{"formula": "B at the Σ13 (431)[-111] symmetric tilt grain boundary in bcc Mo", "case": "one solute atom per 1.01 nm²", "xc": "RPBE", "remark": "the same calculation in r2SCAN missed its lab check", "segregation energy from an interstitial site in bulk Mo (negative if bound) (most stable site) [eV]": -2.35}